{"formula": "ZnTe(111)A [F-43m]/SrZn2As2(0001) [P-3m1], fit 2", "xc": "r²SCAN+rVV10 with HSE06 band edges", "valence band offset of ZnTe with respect to SrZn2As2 [eV]": -0.323, "conduction band offset of ZnTe with respect to SrZn2As2 [eV]": 0.623}
{"formula": "MgAl2Se4(0001) [R-3m]/Li2O(111) [Fm-3m]", "xc": "r²SCAN+rVV10 with HSE06 band edges", "valence band offset of MgAl2Se4 with respect to Li2O [eV]": -0.184, "conduction band offset of MgAl2Se4 with respect to Li2O [eV]": -4.89}
{"formula": "Pm-3m RbAu(110) on P42/mnm MgF2(100)", "xc": "r²SCAN+rVV10 with HSE06 band edges", "valence band offset of RbAu with respect to MgF2 [eV]": 7.79, "conduction band offset of RbAu with respect to MgF2 [eV]": -1.66}
{"formula": "CdS(110) [F-43m]/Cu2SiS3(010) [Cc]", "xc": "r²SCAN+rVV10 with HSE06 band edges", "valence band offset of CdS with respect to Cu2SiS3 [eV]": -1.11, "conduction band offset of CdS with respect to Cu2SiS3 [eV]": -1.50}